Relaxed structures from a DFT study of C on Si's site near the interface of SiO2 on 4H-SiC(11-20)

They can include metastable forms and reference structures, such as a clean host or a free molecule. Learned potentials proposed many of the starting structures, and made any amorphous part.

A periodic cell (C161H8O114Si211, charge +1, net moment 1 μB), relaxed in HSE06:
494
Lattice="10.6618 10.0772 0 -10.6618 10.0772 0 0.455 0.5969 26.1351" pbc="T T T"
C 8.095 12.189 0.533
C 4.567 7.066 0.648
C -4.237 9.512 0.619
C 6.421 9.504 0.609
Si -7.854 10.226 0.633
Si 2.791 10.226 0.635
C 2.749 12.148 0.572
C -7.836 12.152 0.587
Si 4.585 5.18 0.708
C -6.122 7.064 0.662
C -0.612 7.231 0.748
Si -4.334 7.609 0.657
Si 6.362 7.602 0.656
Si 8.118 10.283 0.723
Si 4.552 15.255 0.73
C -0.616 17.287 0.743
Si 1.018 2.633 0.774
C 0.934 4.532 0.786
C -4.341 4.591 0.823
Si -0.742 5.355 0.795
C -9.577 9.507 0.755
C 1.076 9.518 0.772
Si -2.53 10.208 0.841
Si 0.953 12.73 0.784
Si -4.316 12.776 0.773
Si 6.318 12.797 0.769
C -4.293 14.637 0.76
C 0.939 14.615 0.817
Si -0.726 15.418 0.819
Si 1.177 7.67 0.905
C -2.635 12.046 0.932
Si 1.174 17.741 0.903
Si -1.647 2.725 2.142
Si 0.129 0.166 2.229
C 3.7 4.548 2.231
C -3.396 7.106 2.22
C 7.275 7.089 2.217
Si 3.729 7.705 2.249
C -6.984 9.61 2.203
C 3.674 9.611 2.197
C 9.017 9.651 2.232
Si -5.212 10.22 2.173
Si 5.45 10.213 2.161
C 5.441 12.103 2.247
Si -6.97 12.741 2.189
Si 3.67 12.735 2.185
Si -1.613 17.842 2.241
C 0.116 2.05 2.263
C -1.639 4.619 2.274
Si -3.421 5.219 2.314
Si 1.918 5.156 2.291
Si -6.944 7.706 2.258
Si -1.605 7.737 2.268
C -1.62 9.602 2.305
Si 0.135 10.23 2.263
C -5.209 12.108 2.26
C 0.121 12.117 2.3
Si -1.624 12.788 2.294
C 3.679 14.617 2.252
C -1.628 14.683 2.294
Si 1.915 15.236 2.318
Si -3.401 15.283 2.301
C 1.992 7.027 2.378
C 1.983 17.105 2.383
C -4.304 9.609 3.733
C 6.359 9.607 3.721
C -7.869 12.131 3.74
C 2.795 12.126 3.748
C 8.127 12.159 3.717
Si 1.012 2.672 3.797
C -4.315 4.564 3.815
C 1.024 4.552 3.818
Si -0.747 5.197 3.816
Si 4.581 5.193 3.781
C -6.049 7.091 3.778
C -0.735 7.09 3.802
C 4.617 7.092 3.773
Si -4.283 7.723 3.771
Si 1.044 7.706 3.837
Si 6.383 7.722 3.765
C -9.632 9.605 3.767
C 1.038 9.596 3.786
Si -7.86 10.239 3.755
Si 2.807 10.234 3.76
Si -2.531 10.25 3.808
Si 8.128 10.266 3.762
C -2.534 12.145 3.816
Si -4.314 12.746 3.798
Si 1.023 12.749 3.822
Si 6.342 12.75 3.778
C -4.31 14.637 3.798
C 1.018 14.631 3.837
Si -0.745 15.291 3.831
Si 4.578 15.267 3.79
C -0.743 17.189 3.789
Si 1.038 17.794 3.834
Si 0.133 0.163 5.311
C 0.126 2.053 5.324
Si -1.649 2.684 5.293
C -1.642 4.569 5.334
C 3.692 4.567 5.313
Si -3.418 5.199 5.339
Si 1.918 5.194 5.342
C -3.404 7.096 5.311
C 7.257 7.097 5.306
Si -6.961 7.717 5.313
Si -1.632 7.718 5.331
Si 3.705 7.716 5.312
C -6.973 9.607 5.294
C -1.641 9.608 5.328
C 3.695 9.605 5.296
C 9.014 9.621 5.299
Si -5.2 10.238 5.293
Si 0.138 10.235 5.329
Si 5.468 10.236 5.286
C -5.204 12.13 5.321
C 0.131 12.127 5.345
C 5.465 12.129 5.313
Si -6.98 12.754 5.296
Si -1.64 12.764 5.349
Si 3.689 12.753 5.299
C 3.689 14.644 5.323
C -1.641 14.652 5.345
Si -3.416 15.279 5.334
Si -1.636 17.808 5.322
C 1.93 7.089 5.354
Si 1.917 15.276 5.354
C 1.925 17.171 5.353
C -6.073 7.095 6.842
C 4.59 7.094 6.84
Si -4.3 7.721 6.846
Si 6.363 7.722 6.843
C -9.641 9.612 6.849
C -4.309 9.61 6.834
C 6.354 9.61 6.829
Si -7.864 10.24 6.839
Si 2.803 10.238 6.842
Si 8.128 10.245 6.842
C -7.869 12.134 6.831
C 2.799 12.133 6.836
C 8.126 12.137 6.835
Si 1.016 2.68 6.864
C -4.306 4.57 6.866
C 1.026 4.568 6.87
Si -0.748 5.201 6.865
Si 4.582 5.2 6.853
C -0.741 7.096 6.86
Si 1.034 7.719 6.876
C 1.027 9.608 6.86
Si -2.532 10.242 6.861
C -2.537 12.136 6.868
Si -4.313 12.758 6.862
Si 1.024 12.758 6.877
Si 6.351 12.758 6.855
C -4.306 14.647 6.861
C 1.025 14.647 6.88
Si -0.748 15.286 6.873
Si 4.582 15.278 6.859
C -0.744 17.181 6.855
Si 1.031 17.802 6.874
C 0.125 2.062 8.403
Si -1.649 2.686 8.384
C -1.639 4.573 8.391
C 3.692 4.57 8.386
Si -3.413 5.204 8.396
Si 1.918 5.202 8.404
C -3.408 7.099 8.378
C 1.925 7.098 8.401
C 7.254 7.1 8.376
Si -6.964 7.721 8.377
Si -1.633 7.723 8.392
Si 3.699 7.72 8.376
C -6.977 9.61 8.374
C -1.644 9.612 8.389
C 3.688 9.609 8.376
C 9.015 9.616 8.377
Si -5.202 10.242 8.378
Si 0.131 10.244 8.398
Si 5.463 10.242 8.375
C -5.205 12.136 8.393
C 0.128 12.138 8.413
C 5.461 12.136 8.39
Si -6.982 12.759 8.374
Si -1.647 12.764 8.403
Si 3.685 12.759 8.378
C 3.692 14.648 8.392
C -1.639 14.653 8.397
Si -3.413 15.283 8.395
Si 1.919 15.282 8.411
C 1.923 17.178 8.4
Si -1.635 17.805 8.388
Si 0.129 20.323 8.39
Si 1.012 2.687 9.948
C -4.301 4.574 9.932
C 1.03 4.574 9.94
Si -0.744 5.206 9.921
Si 4.586 5.202 9.922
C -6.068 7.096 9.897
C -0.735 7.1 9.92
C 4.595 7.095 9.896
Si -4.294 7.725 9.912
Si 1.035 7.727 9.932
Si 6.368 7.726 9.911
C -9.649 9.62 9.928
C -4.315 9.616 9.914
C 1.016 9.619 9.933
C 6.348 9.615 9.912
Si -7.872 10.241 9.914
Si -2.539 10.245 9.922
Si 2.793 10.241 9.916
Si 8.123 10.246 9.914
C -7.877 12.133 9.898
C -2.544 12.14 9.93
C 2.789 12.133 9.902
C 8.119 12.14 9.919
Si -4.319 12.763 9.937
Si 6.345 12.763 9.935
C -4.301 14.651 9.929
C 1.031 14.653 9.946
Si -0.743 15.286 9.925
Si 4.587 15.279 9.927
C -0.736 17.181 9.918
Si 1.034 17.806 9.932
Si 1.016 12.765 9.956
C -3.379 7.105 11.437
C 7.283 7.105 11.437
Si -6.956 7.713 11.425
Si 3.706 7.713 11.424
C -6.984 9.603 11.449
C 9.007 9.623 11.447
Si -5.221 10.252 11.448
Si 5.442 10.252 11.448
Si -6.996 12.757 11.428
Si 3.669 12.758 11.433
C 0.109 2.081 11.507
Si -1.661 2.691 11.457
C -1.628 4.579 11.45
C 3.696 4.562 11.453
Si -3.404 5.208 11.461
Si 1.931 5.21 11.473
C 1.933 7.104 11.457
Si -1.609 7.735 11.456
C -1.653 9.621 11.452
C 3.679 9.603 11.45
Si 0.121 10.259 11.473
C -5.221 12.144 11.474
C 5.444 12.144 11.476
C 0.111 12.158 11.512
Si -1.659 12.769 11.462
C 3.697 14.64 11.46
C -1.627 14.657 11.453
Si -3.404 15.286 11.46
Si 1.932 15.288 11.478
C 1.932 17.182 11.458
Si -1.61 17.814 11.454
Si 0.119 20.336 11.469
C -6.01 7.038 12.894
C 4.652 7.037 12.892
Si -4.277 7.742 12.945
Si 6.385 7.743 12.946
C -7.932 12.113 12.903
C 2.733 12.115 12.91
C -4.283 4.573 13.014
C 1.081 4.624 13.042
Si -0.711 5.234 12.961
Si 4.598 5.161 12.995
C -0.704 7.115 12.995
Si 1.076 7.747 13.006
C -4.358 9.633 12.978
C 1 9.623 13.004
C 6.304 9.633 12.978
Si -7.898 10.235 12.981
Si -2.579 10.229 12.98
Si 2.766 10.235 12.983
Si 8.083 10.23 12.977
C -2.582 12.126 12.985
C 8.082 12.127 12.987
Si -4.335 12.767 13.028
Si 6.329 12.767 13.031
C -4.284 14.65 13.012
C 1.082 14.702 13.048
Si 4.599 15.238 13.003
Si -0.711 15.313 12.964
C -0.706 17.194 12.995
Si 1.075 17.825 13.007
C 0.998 19.701 13.002
Si 1.014 2.727 13.058
Si 1.016 12.804 13.062
Si -1.687 2.737 14.432
Si -6.802 7.689 14.389
Si 3.861 7.688 14.388
Si -7.096 12.676 14.422
Si 3.568 12.679 14.431
Si -1.689 12.815 14.425
C -1.626 4.617 14.467
Si -3.376 5.307 14.488
C -3.399 7.167 14.491
C 2.079 7.213 14.525
C 7.262 7.168 14.494
Si -1.639 7.706 14.515
C -6.948 9.53 14.476
C 3.715 9.53 14.477
C -1.675 9.562 14.459
C 8.986 9.563 14.456
Si 0.033 10.223 14.502
Si 10.694 10.225 14.5
C -1.627 14.695 14.468
Si -3.379 15.385 14.489
C 2.077 17.291 14.528
Si -1.64 17.785 14.515
C 0.057 2.045 14.588
C 3.722 4.502 14.573
Si 1.992 5.332 14.587
Si -5.22 10.229 14.563
Si 5.443 10.231 14.565
C -5.309 12.125 14.552
C 0.054 12.121 14.587
C 5.355 12.127 14.559
C 3.725 14.582 14.589
Si 1.993 15.411 14.594
H -2.168 9.937 15.362
H 8.493 9.94 15.359
H -7.788 12.168 15.623
H 2.874 12.167 15.629
O -5.9 7.279 15.725
O 4.761 7.279 15.725
O -4.228 5.017 15.85
O 0.961 5.067 15.814
O -0.961 6.931 15.838
O -7.605 9.491 15.783
O -4.462 9.48 15.816
O 3.057 9.488 15.784
O 6.2 9.481 15.818
O -5.189 12.776 15.847
O -4.237 15.096 15.849
O 0.959 15.145 15.82
O -0.963 17.008 15.84
Si -0.644 5.324 15.898
Si 1.784 8.419 15.948
O 0.56 9.472 15.852
O -2.224 12.432 15.942
O 5.476 12.775 15.856
Si -0.646 15.402 15.899
Si 1.784 18.501 15.948
O 0.559 19.552 15.85
O 0.328 2.442 15.977
Si -4.366 7.837 15.955
Si 6.293 7.838 15.96
O 8.45 12.429 15.955
O 0.319 12.521 15.977
Si -5.677 14.361 15.967
Si 4.994 14.363 15.985
Si -0.983 2.825 16.928
Si -0.998 12.904 16.916
O -1.06 4.443 17.203
O -1.067 14.518 17.203
O 1.664 7.636 17.346
O 1.66 17.724 17.349
O 4.338 4.594 17.402
O -3.721 7.525 17.416
O 6.93 7.531 17.427
O 4.386 14.686 17.434
O -0.997 2.106 18.34
O -1.036 12.168 18.319
Si 1.717 7.828 18.941
Si -3.511 8.161 18.898
Si 7.148 8.184 18.902
Si 1.701 17.906 18.945
O -2.072 8.918 18.982
O 8.584 8.942 18.973
Si -6.112 14.385 18.963
Si 4.549 14.375 19
O -4.829 9.074 19.14
O 5.831 9.101 19.141
O 3.293 8.063 19.232
O -7.383 8.042 19.251
O 0.615 8.959 19.331
O -6.567 12.898 19.318
O 4.039 12.891 19.294
O -4.543 14.5 19.326
O 0.605 19.035 19.345
O 6.094 14.478 19.436
O -6.98 10.446 19.574
O 3.657 10.454 19.647
O 1.379 6.518 19.84
Si -6.279 9.047 19.846
O 1.35 16.589 19.83
Si -1.34 2.177 19.911
O 3.705 5.331 19.852
Si 4.386 9.059 19.858
Si -1.39 12.234 19.881
O 3.668 15.381 19.878
Si -0.833 9.261 19.985
Si -0.846 19.346 19.995
O -3.473 7.119 20.122
O 7.198 7.147 20.137
Si -7.301 11.834 20.25
O -2.935 12.587 20.163
O 7.788 12.638 20.184
O 1.785 2.056 20.285
Si 3.3 11.862 20.257
O 1.713 12.149 20.268
O -0.997 10.794 20.445
O 9.677 10.797 20.463
Si -3.807 13.861 20.61
O -0.45 3.25 20.717
O -0.528 13.337 20.687
Si 6.883 13.858 20.706
Si 2.458 5.746 20.779
Si 2.419 15.826 20.784
Si 1.021 3.029 21.317
Si 0.946 13.128 21.285
O -2.913 15.001 21.311
O 1.754 4.458 21.43
O -2.929 4.964 21.394
O -0.902 8.485 21.396
O -6.09 8.712 21.419
O 4.6 8.692 21.416
O 1.676 14.552 21.439
O -0.953 18.544 21.387
Si -3.512 6.452 21.587
Si -3.477 16.492 21.567
O -4.894 13.483 21.731
O -6.809 11.791 21.791
O 3.719 11.912 21.811
O 5.835 13.364 21.811
O 3.038 6.648 21.996
O 2.994 16.738 21.997
O -5.036 6.419 22.137
O 5.679 6.416 22.164
Si -6.284 7.419 22.372
Si 4.415 7.409 22.377
O -2.647 7.225 22.716
Si 4.995 12.327 22.69
Si -5.607 12.391 22.658
O -2.526 17.096 22.728
O 1.036 2.338 22.791
Si -1.644 8.481 22.817
O 0.863 12.458 22.784
Si -1.672 18.467 22.819
O 5.883 11.042 23.029
O -4.509 11.281 23.022
O 7.966 9.586 23.151
O -2.476 9.836 23.156
O -6.279 7.913 23.906
O 4.399 7.907 23.909
Si 7.182 10.755 23.943
O -0.801 14.009 23.871
O -0.537 8.327 23.992
Si -3.297 10.926 23.995
O 8.081 12.104 23.954
O -2.308 12.391 23.979
O -6.143 13.015 24.029
O 4.463 13.012 24.041
O -0.528 18.375 23.966
O -0.625 3.771 24.067
C -2.009 13.633 24.064
Si 0.856 3.145 24.176
Si 0.746 13.277 24.154
O -2.92 14.519 24.31
O 2.213 4.041 24.368
O 2.128 14.111 24.355
O -3.065 4.563 24.452
Si -2.017 3.304 24.769
Si 3.623 3.673 25.134
Si 3.57 13.755 25.134
Si -6.707 8.345 25.389
Si 3.961 8.353 25.384
Si -0.355 9.014 25.435
O 6.482 10.466 25.401
O -4.046 10.632 25.412
Si -0.355 19.056 25.415
O 4.327 5.089 25.531
Si -2.897 5.786 25.527
O -3.222 7.405 25.471
O 7.504 7.358 25.474
O -6.749 9.986 25.505
O 3.869 9.987 25.5
O 9.153 10.108 25.539
Si -2.803 15.829 25.511
O 0.971 20.026 25.549
O 0.766 2.451 25.639
O 0.964 10.001 25.56
O -1.491 10.182 25.577
O 0.512 12.709 25.641
O 4.262 15.169 25.555
O -1.289 5.65 25.7
O 2.471 7.757 25.715
H -4.564 12.953 25.697
H 6.002 12.97 25.732
O -1.221 15.65 25.684
O 2.467 17.823 25.713
H 1.91 5.528 26.049
H 1.92 15.609 26.082

A periodic cell (C161H8O114Si211), relaxed in HSE06:
494
Lattice="10.6618 10.0772 0 -10.6618 10.0772 0 0.455 0.5969 26.1351" pbc="T T T"
C 8.094 12.186 0.536
C -4.227 9.523 0.617
C 6.421 9.496 0.611
Si -7.853 10.227 0.638
Si 2.789 10.224 0.635
C 2.762 12.149 0.58
C -7.84 12.15 0.594
Si 4.597 5.164 0.714
C -6.116 7.068 0.663
C 4.565 7.057 0.653
Si -4.325 7.628 0.658
Si 6.361 7.587 0.654
Si 8.117 10.278 0.726
Si 4.554 15.259 0.732
C -0.612 17.285 0.75
Si 1.02 2.632 0.78
C 0.931 4.53 0.791
C -4.341 4.589 0.827
Si -0.743 5.355 0.801
C -0.616 7.226 0.75
C -9.576 9.506 0.758
C 1.074 9.514 0.772
Si -2.528 10.306 0.818
C -2.578 12.091 0.823
Si -4.248 12.734 0.792
Si 0.955 12.713 0.794
Si 6.318 12.796 0.773
C -4.292 14.621 0.774
C 0.937 14.604 0.814
Si -0.733 15.407 0.82
Si 1.171 7.669 0.902
Si 1.174 17.739 0.906
Si -1.647 2.724 2.145
Si 0.128 0.163 2.231
C 3.696 4.546 2.236
C -3.396 7.107 2.222
C 7.274 7.086 2.219
Si 3.726 7.7 2.249
C -6.982 9.611 2.205
C 3.673 9.607 2.199
C 9.016 9.648 2.235
Si -5.204 10.235 2.165
Si 5.448 10.208 2.161
Si -6.962 12.738 2.196
Si 3.673 12.734 2.186
Si -1.671 12.752 2.231
Si -1.613 17.836 2.243
C 0.114 2.048 2.267
C -1.64 4.617 2.278
Si -3.421 5.222 2.316
Si 1.919 5.156 2.292
Si -6.942 7.709 2.258
Si -1.61 7.756 2.261
C -1.625 9.613 2.288
Si 0.126 10.234 2.258
C -5.222 12.114 2.272
C 0.113 12.115 2.304
C 5.445 12.1 2.252
C 3.68 14.618 2.253
C -1.631 14.675 2.293
Si 1.911 15.23 2.314
Si -3.399 15.273 2.3
C 1.988 7.026 2.378
C 1.986 17.101 2.385
C -4.302 9.611 3.732
C 6.358 9.605 3.724
C -7.877 12.131 3.746
C 2.794 12.126 3.75
C 8.126 12.157 3.721
Si 1.01 2.672 3.8
C -4.316 4.563 3.817
C 1.021 4.552 3.821
Si -0.748 5.201 3.815
Si 4.583 5.189 3.78
C -6.048 7.091 3.779
C -0.739 7.094 3.799
C 4.616 7.09 3.775
Si -4.281 7.73 3.768
Si 1.04 7.708 3.834
Si 6.383 7.718 3.762
C -9.633 9.603 3.769
C 1.037 9.596 3.785
Si -7.859 10.24 3.753
Si 2.804 10.233 3.758
Si -2.528 10.266 3.791
Si 8.127 10.264 3.762
C -2.527 12.154 3.826
Si -4.309 12.74 3.793
Si 1.012 12.745 3.815
Si 6.342 12.75 3.78
C -4.311 14.637 3.804
C 1.017 14.629 3.838
Si -0.753 15.28 3.821
Si 4.577 15.269 3.789
C -0.743 17.184 3.791
Si 1.037 17.79 3.833
Si 0.133 0.162 5.31
C 0.123 2.052 5.328
Si -1.65 2.685 5.294
C -1.643 4.57 5.335
C 3.691 4.566 5.316
Si -3.418 5.201 5.337
Si 1.917 5.194 5.341
C -3.405 7.097 5.311
C 7.257 7.096 5.308
Si -6.96 7.718 5.311
Si -1.633 7.724 5.326
Si 3.704 7.715 5.309
C -6.972 9.607 5.296
C -1.643 9.611 5.325
C 3.694 9.604 5.297
C 9.013 9.619 5.301
Si -5.197 10.24 5.287
Si 0.135 10.236 5.324
Si 5.467 10.235 5.285
C -5.205 12.131 5.327
C 0.131 12.127 5.349
C 5.464 12.128 5.316
Si -6.979 12.753 5.295
Si -1.646 12.761 5.344
Si 3.686 12.753 5.296
C 3.689 14.643 5.324
C -1.64 14.652 5.349
Si -3.416 15.275 5.332
Si -1.636 17.804 5.32
C 1.929 7.089 5.354
Si 1.915 15.274 5.35
C 1.925 17.17 5.355
C -6.073 7.095 6.843
C 4.59 7.094 6.842
Si -4.299 7.723 6.843
Si 6.363 7.721 6.84
C -4.309 9.611 6.834
C 6.354 9.609 6.83
Si -7.863 10.24 6.836
Si 2.801 10.238 6.839
Si 8.128 10.244 6.84
C -7.87 12.134 6.835
C 2.799 12.133 6.838
C 8.125 12.137 6.838
Si 1.016 2.68 6.863
C -4.307 4.57 6.867
C 1.025 4.567 6.872
Si -0.749 5.202 6.863
Si 4.582 5.199 6.851
C -0.742 7.096 6.86
Si 1.033 7.72 6.873
C -9.641 9.612 6.851
C 1.026 9.608 6.86
Si -2.532 10.244 6.855
C -2.537 12.137 6.877
Si -4.313 12.756 6.861
Si 1.022 12.757 6.874
Si 6.349 12.758 6.853
C -4.307 14.647 6.864
C 1.025 14.647 6.882
Si -0.749 15.284 6.87
Si 4.581 15.278 6.856
C -0.744 17.181 6.857
Si 1.031 17.801 6.872
C 0.124 2.061 8.405
Si -1.65 2.686 8.383
C -1.64 4.573 8.392
C 3.691 4.57 8.387
Si -3.414 5.205 8.394
Si 1.918 5.202 8.402
C -3.408 7.099 8.379
C 1.924 7.097 8.401
C 7.254 7.1 8.378
Si -6.964 7.721 8.374
Si -1.633 7.724 8.389
Si 3.699 7.72 8.373
C -6.977 9.61 8.375
C -1.644 9.612 8.389
C 3.688 9.608 8.377
C 9.015 9.616 8.379
Si -5.201 10.242 8.375
Si 0.131 10.244 8.395
Si 5.462 10.241 8.373
C -5.206 12.136 8.397
C 0.128 12.138 8.415
C 5.46 12.136 8.392
Si -6.982 12.758 8.373
Si -1.648 12.763 8.403
Si 3.684 12.758 8.376
C 3.692 14.647 8.393
C -1.638 14.653 8.399
Si -3.413 15.282 8.393
Si 1.918 15.281 8.408
C 1.923 17.177 8.402
Si -1.635 17.804 8.387
Si 0.129 20.323 8.388
Si 1.012 2.687 9.947
C -4.301 4.574 9.932
C 1.03 4.574 9.94
Si -0.744 5.206 9.919
Si 4.586 5.201 9.921
C -6.067 7.096 9.898
C -0.735 7.1 9.92
C 4.595 7.095 9.897
Si -4.294 7.726 9.91
Si 1.035 7.727 9.93
Si 6.368 7.725 9.909
C -9.649 9.62 9.929
C -4.315 9.616 9.915
C 1.016 9.619 9.933
C 6.347 9.615 9.913
Si -7.871 10.241 9.912
Si -2.538 10.245 9.919
Si 2.792 10.24 9.914
Si 8.123 10.246 9.913
C -7.877 12.133 9.9
C -2.543 12.14 9.934
C 2.789 12.133 9.904
C 8.119 12.14 9.921
Si -4.319 12.762 9.936
Si 6.344 12.762 9.934
C -4.301 14.651 9.931
C 1.031 14.653 9.947
Si -0.743 15.286 9.923
Si 4.586 15.279 9.925
C -0.736 17.181 9.919
Si 1.034 17.806 9.93
Si 1.015 12.765 9.954
C -3.379 7.104 11.437
C 7.283 7.105 11.437
Si -6.956 7.713 11.424
Si 3.707 7.713 11.423
C -6.984 9.603 11.449
C 9.007 9.623 11.447
Si -5.22 10.252 11.447
Si 5.442 10.252 11.447
Si -6.996 12.757 11.427
Si 3.668 12.757 11.432
C 0.109 2.081 11.508
Si -1.661 2.691 11.457
C -1.628 4.578 11.45
C 3.696 4.562 11.454
Si -3.404 5.208 11.459
Si 1.931 5.209 11.471
C 1.933 7.103 11.457
Si -1.609 7.735 11.453
C -1.653 9.621 11.452
C 3.679 9.603 11.451
Si 0.121 10.258 11.471
C -5.221 12.144 11.476
C 5.444 12.144 11.476
C 0.111 12.158 11.514
Si -1.66 12.769 11.462
C 3.697 14.64 11.461
C -1.627 14.657 11.454
Si -3.403 15.285 11.459
Si 1.932 15.288 11.477
C 1.932 17.182 11.459
Si -1.609 17.814 11.453
Si 0.12 20.336 11.467
C -6.01 7.038 12.894
C 4.653 7.037 12.892
Si -4.277 7.742 12.944
Si 6.385 7.743 12.945
C -7.931 12.113 12.905
C 2.733 12.114 12.911
C -4.283 4.573 13.014
C 1.081 4.624 13.043
Si -0.711 5.233 12.96
Si 4.598 5.16 12.994
C -0.704 7.115 12.995
Si 1.076 7.746 13.005
C -4.357 9.632 12.978
C 1 9.622 13.005
C 6.304 9.633 12.978
Si -7.897 10.234 12.98
Si -2.579 10.229 12.979
Si 2.766 10.235 12.982
Si 8.083 10.23 12.977
C -2.582 12.126 12.988
C 8.082 12.127 12.988
Si -4.335 12.766 13.028
Si 6.329 12.767 13.03
C -4.284 14.65 13.013
C 1.082 14.702 13.049
Si 4.599 15.238 13.002
Si -0.71 15.313 12.963
C -0.705 17.194 12.996
Si 1.076 17.825 13.006
C 0.998 19.7 13.002
Si 1.014 2.726 13.057
Si 1.016 12.804 13.061
Si -1.687 2.737 14.432
Si -6.8 7.689 14.389
Si 3.861 7.688 14.387
Si -7.095 12.676 14.422
Si 3.568 12.678 14.43
Si -1.689 12.815 14.426
C -1.625 4.617 14.467
Si -3.376 5.307 14.487
C -3.398 7.167 14.491
C 2.079 7.212 14.525
C 7.262 7.168 14.495
Si -1.639 7.706 14.514
C -6.948 9.53 14.476
C 3.715 9.529 14.477
C -1.674 9.561 14.459
C 8.986 9.562 14.456
Si 0.034 10.222 14.502
Si 10.694 10.225 14.499
C -1.627 14.695 14.468
Si -3.379 15.385 14.488
C 2.078 17.291 14.529
Si -1.64 17.784 14.515
C 0.057 2.045 14.588
C 3.723 4.502 14.574
Si 1.993 5.332 14.586
Si -5.219 10.229 14.562
Si 5.443 10.23 14.563
C -5.308 12.125 14.554
C 0.054 12.121 14.588
C 5.355 12.127 14.558
C 3.725 14.581 14.589
Si 1.993 15.411 14.594
H -2.167 9.936 15.363
H 8.493 9.94 15.359
H -7.787 12.169 15.624
H 2.877 12.167 15.629
O -5.899 7.28 15.726
O 4.761 7.279 15.725
O -4.228 5.016 15.849
O 0.962 5.066 15.813
O -0.96 6.93 15.838
O -7.605 9.491 15.783
O -4.461 9.48 15.816
O 3.057 9.487 15.784
O 6.2 9.481 15.817
O -5.188 12.776 15.848
O -4.236 15.095 15.849
O 0.959 15.146 15.82
O -0.963 17.008 15.84
O 0.559 19.553 15.85
Si -0.644 5.324 15.897
Si 1.785 8.417 15.948
O 0.561 9.471 15.852
O -2.223 12.432 15.944
O 5.477 12.774 15.855
Si -0.646 15.402 15.899
Si 1.784 18.501 15.948
O 0.328 2.442 15.978
Si -4.364 7.836 15.955
Si 6.293 7.838 15.96
O 8.451 12.43 15.956
O 0.319 12.52 15.979
Si -5.677 14.362 15.968
Si 4.995 14.362 15.985
Si -0.982 2.826 16.929
Si -0.997 12.903 16.919
O -1.059 4.443 17.202
O -1.066 14.518 17.204
O 1.665 7.632 17.344
O 1.659 17.726 17.349
O 4.341 4.596 17.403
O -3.715 7.524 17.414
O 6.929 7.531 17.426
O 4.387 14.682 17.433
O -0.994 2.108 18.341
O -1.036 12.167 18.32
Si 1.719 7.823 18.941
Si -3.505 8.155 18.9
Si 7.146 8.178 18.905
Si 1.701 17.912 18.946
O -2.069 8.916 18.984
O 8.583 8.934 18.978
Si -6.111 14.387 18.966
Si 4.55 14.377 19.001
O -4.825 9.065 19.138
O 5.831 9.099 19.144
O -7.386 8.057 19.248
O 3.292 8.07 19.227
O 0.615 8.949 19.331
O -6.615 12.918 19.322
O 4.038 12.896 19.3
O -4.541 14.467 19.323
O 0.601 19.037 19.343
O 6.096 14.476 19.432
O -6.953 10.458 19.565
O 3.666 10.457 19.651
O 1.389 6.508 19.836
Si -6.273 9.051 19.847
O 1.353 16.593 19.827
Si -1.339 2.178 19.913
O 3.732 5.358 19.851
Si 4.387 9.059 19.863
Si -1.382 12.23 19.886
O 3.673 15.393 19.87
Si -0.83 9.254 19.992
Si -0.849 19.343 20
O -3.467 7.11 20.119
O 7.19 7.135 20.133
O -2.928 12.575 20.168
O 7.789 12.639 20.179
O 1.769 2.016 20.296
Si -7.309 11.831 20.257
Si 3.302 11.863 20.264
O 1.716 12.148 20.268
O -0.983 10.789 20.443
O 9.67 10.796 20.461
Si -3.807 13.844 20.618
O -0.446 3.248 20.719
O -0.522 13.338 20.682
Si 6.881 13.855 20.706
Si 2.471 5.741 20.776
Si 2.424 15.831 20.781
Si 1.025 3.015 21.32
Si 0.95 13.129 21.288
O -2.919 14.994 21.307
O 1.78 4.435 21.404
O -2.93 4.959 21.394
O -0.901 8.476 21.398
O -6.089 8.714 21.418
O 4.595 8.685 21.419
O 1.683 14.553 21.427
O -0.949 18.545 21.392
Si -3.509 6.449 21.589
Si -3.481 16.484 21.568
O -4.896 13.462 21.73
O -6.817 11.788 21.795
O 3.72 11.911 21.817
O 5.831 13.361 21.806
O 3.034 6.642 22
O 2.996 16.743 21.993
O -5.035 6.421 22.133
O 5.674 6.41 22.163
Si -6.282 7.423 22.376
Si 4.412 7.403 22.385
O -2.64 7.213 22.715
Si 4.995 12.329 22.698
Si -5.606 12.372 22.667
O -2.528 17.097 22.718
O 1.035 2.339 22.798
Si -1.644 8.477 22.824
O 0.873 12.462 22.78
Si -1.673 18.466 22.825
O 5.887 11.045 23.03
O -4.526 11.248 23.02
O 7.967 9.588 23.149
O -2.487 9.824 23.141
O -6.281 7.914 23.907
O 4.397 7.904 23.913
Si 7.186 10.756 23.948
O -2.334 12.374 23.915
O -0.791 13.962 23.94
O -0.537 8.318 23.994
Si -3.298 10.917 23.998
O 8.084 12.106 23.956
O -6.148 13.009 24.026
O 4.467 13.018 24.045
O -0.529 18.376 23.969
O -0.623 3.77 24.069
C -2.01 13.596 24.113
Si 0.859 3.146 24.186
Si 0.761 13.258 24.169
O 2.135 14.121 24.345
O -2.914 14.501 24.326
O 2.217 4.036 24.374
O -3.065 4.563 24.456
Si -2.015 3.306 24.776
Si 3.632 3.667 25.144
Si 3.566 13.76 25.139
Si -6.705 8.347 25.395
Si 3.961 8.344 25.393
Si -0.376 9.015 25.441
O 6.484 10.466 25.402
O -4.065 10.609 25.4
Si -0.356 19.05 25.423
O 4.326 5.087 25.535
Si -2.898 5.787 25.533
O 7.489 7.338 25.474
O -3.22 7.404 25.474
O -6.757 9.986 25.505
O 3.871 9.98 25.503
O 9.152 10.105 25.54
Si -2.8 15.801 25.528
O 0.761 2.45 25.646
O 0.957 9.982 25.563
O -1.517 10.162 25.569
O 0.605 12.638 25.632
O 4.266 15.172 25.556
O 0.969 20.025 25.553
O -1.29 5.64 25.706
O 2.471 7.749 25.717
H -4.586 12.955 25.748
H 6.003 12.967 25.736
O -1.21 15.695 25.662
O 2.469 17.822 25.716
H 1.909 5.525 26.054
H 1.915 15.6 26.079
